Computed values

At the HSE06 hybrid DFT level, a (100)-oriented PbFCl-type HoSF surface (t_film = 3.7 Å) shows an electron affinity (EA) of 2.97 eV.